r2SCAN run on Pt₈Zr (space group I4/mmm, #139) finished: volume = 15.8 Å³ per atom
r2SCAN50 run on AgZnNbO₄ (space group I4̄, #82), cell parameters taken from AgZnVO₄ finished: calculated band gap = 6.89 eV
rev-vdW-DF2 run on WHfS₂Te₂ (space group P3̄m1, #164), biaxially strained by -1.5% in the (0001) plane, cell otherwise fixed finished: density of states within about 0.4 eV of the Fermi level = 0.410 states/eV per atom, mean in-plane stress, positive in tension = -2.388 GPa
r2SCAN+rVV10 run on TiSnS₂Se₂ (space group P3̄m1, #164) (remark: doubtful: the gap is so narrow that the bands may be inverted) finished: hole mass (harmonic mean over directions) = 0.507 m_e
HSE06 run on MgZnNa₄Si₂Se₈ (space group Amm2, #38), pressure: 3 GPa finished: lattice constant a = 7.764 Å, lattice constant b = 7.759 Å, lattice constant c = 13.29 Å, density = 3.608 g/cm³, mean distance to the nearest neighbour = 2.407 Å, shortest distance from Mg to its first shell of neighbours = 2.540 Å
r2SCAN run on NaF₅ (space group I4₁/amd, #141) finished: calculated smallest direct gap = 1.298 eV
PBEsol+D3 run on CO₂ (carbon dioxide) (space group P4₂/mnm, #136) (remark: doubtful) finished: hole mass (harmonic mean over directions) = 3.836 m_e
r2SCAN run on Hf₃Bi₂Sb (space group Cmcm, #63) finished: volume = 24.0 Å³ per atom
PBEsol run on W₄Ir₂PtAg (space group Pmm2, #25), biaxial ε∥ = -1%, (001) plane finished: density of states within about 0.2 eV of the Fermi level = 0.527 states/eV per atom, energy relative to the unstrained cell = 6.448 meV/atom, mean in-plane stress, positive in tension = -6.828 GPa
PBEsol+DMFT run on W₂Ru₇Co (space group P3m1, #156) finished: largest lasting moment of a d shell in the paramagnet = 0.419 μB, largest instantaneous moment of a d shell = 1.584 μB, mass enhancement of the quasiparticles = 1.287
HISS run on CH3F2NOS (space group P-1) finished: calculated smallest direct gap = 7.991 eV
SCAN+rVV10 run on TiNbCu₄Al₂ (space group P4/mmm, #123) (remark: doubtful) finished: magnetic moment = 0.14 μB per atom